{"formula": "ZrHfGeS₆", "sg": "P3m1", "case": "same cell size and shape as ZrTiGeS₆", "xc": "TPSS", "calculated energy band gap [eV]": 0.32}
{"formula": "CdPb₃TeSSe₂", "sg": "Amm2", "xc": "DFT-HSE06", "calculated energy band gap [eV]": 0.00}